DFT results

Within binary-encounter-Bethe (BEB) theory on Hartree-Fock orbitals with an ωB97M-V threshold, gaseous PH(NMe2) (name: (dimethylamido)hydridophosphorus) (remark: not checked against measurements) is found to have a total electron-impact ionization cross section at 8 eV of 0.225 Å², a total electron-impact ionization cross section at 10 eV of 0.591 Å², a total electron-impact ionization cross section at 12 eV of 1.18 Å², a total electron-impact ionization cross section at 15 eV of 2.33 Å², a total electron-impact ionization cross section at 20 eV of 4.73 Å² and a total electron-impact ionization cross section at 30 eV of 8.34 Å².
Within binary-encounter-Bethe (BEB) theory on Hartree-Fock orbitals with an ωB97M-V threshold, gaseous Se(NMe2) (name: (dimethylamido)selenium) (remark: not checked against measurements) is found to have a total electron-impact ionization cross section at 8 eV of 0.0316 Å², a total electron-impact ionization cross section at 10 eV of 0.595 Å², a total electron-impact ionization cross section at 12 eV of 1.46 Å², a total electron-impact ionization cross section at 15 eV of 2.73 Å², a total electron-impact ionization cross section at 20 eV of 5.18 Å² and a total electron-impact ionization cross section at 30 eV of 8.72 Å².
Within binary-encounter-Bethe (BEB) theory on Hartree-Fock orbitals with an ωB97M-V threshold, gaseous Ga(NEtMe)2 (name: bis(ethylmethylamido)gallium) (remark: not checked against measurements) is found to have a total electron-impact ionization cross section at 8 eV of 0.127 Å², a total electron-impact ionization cross section at 10 eV of 0.627 Å², a total electron-impact ionization cross section at 12 eV of 1.45 Å², a total electron-impact ionization cross section at 15 eV of 3.34 Å², a total electron-impact ionization cross section at 20 eV of 8.25 Å² and a total electron-impact ionization cross section at 30 eV of 15.7 Å².
Within binary-encounter-Bethe (BEB) theory on Hartree-Fock orbitals with an ωB97M-V threshold, gaseous CaMe (name: methylcalcium) (remark: not checked against measurements) is found to have a total electron-impact ionization cross section at 8 eV of 1.81 Å², a total electron-impact ionization cross section at 10 eV of 3.04 Å², a total electron-impact ionization cross section at 12 eV of 4.07 Å², a total electron-impact ionization cross section at 15 eV of 5.45 Å², a total electron-impact ionization cross section at 20 eV of 7.11 Å² and a total electron-impact ionization cross section at 30 eV of 8.58 Å².
Within binary-encounter-Bethe (BEB) theory on Hartree-Fock orbitals with an ωB97M-V threshold, gaseous Lu(OH) (name: hydroxolutetium) (remark: not checked against measurements; Hartree-Fock's electronic state may differ from DFT's) is found to have a total electron-impact ionization cross section at 8 eV of 0.612 Å², a total electron-impact ionization cross section at 10 eV of 1.57 Å², a total electron-impact ionization cross section at 12 eV of 2.32 Å², a total electron-impact ionization cross section at 15 eV of 3.28 Å², a total electron-impact ionization cross section at 20 eV of 4.53 Å² and a total electron-impact ionization cross section at 30 eV of 5.87 Å².
Within binary-encounter-Bethe (BEB) theory on Hartree-Fock orbitals with an ωB97M-V threshold, gaseous Ir(NH2)3 (name: triamidoiridium) (remark: not checked against measurements; Hartree-Fock's electronic state may differ from DFT's) is found to have a total electron-impact ionization cross section at 8 eV of 0.0689 Å², a total electron-impact ionization cross section at 10 eV of 0.475 Å², a total electron-impact ionization cross section at 12 eV of 1.41 Å², a total electron-impact ionization cross section at 15 eV of 3.15 Å², a total electron-impact ionization cross section at 20 eV of 5.96 Å² and a total electron-impact ionization cross section at 30 eV of 10.1 Å².
gaseous PMe2(NEt2) (name: (diethylamino)dimethylphosphine) was studied in binary-encounter-Bethe (BEB) theory on Hartree-Fock orbitals with an ωB97M-V threshold (remark: not checked against measurements), where its total electron-impact ionization cross section at 8 eV equals 0.00890 Å², its total electron-impact ionization cross section at 10 eV equals 0.665 Å², its total electron-impact ionization cross section at 12 eV equals 1.45 Å², its total electron-impact ionization cross section at 15 eV equals 3.14 Å², its total electron-impact ionization cross section at 20 eV equals 7.95 Å² and its total electron-impact ionization cross section at 30 eV equals 15.1 Å².
Within binary-encounter-Bethe (BEB) theory on Hartree-Fock orbitals with an ωB97M-V threshold, gaseous Ru(allyl)(cod) (name: (allyl)(1,5-cyclooctadiene)ruthenium) (remark: not checked against measurements; Hartree-Fock's electronic state may differ from DFT's) is found to have a total electron-impact ionization cross section at 8 eV of 0.204 Å², a total electron-impact ionization cross section at 10 eV of 0.985 Å², a total electron-impact ionization cross section at 12 eV of 2.61 Å², a total electron-impact ionization cross section at 15 eV of 5.93 Å², a total electron-impact ionization cross section at 20 eV of 12.6 Å² and a total electron-impact ionization cross section at 30 eV of 22.7 Å².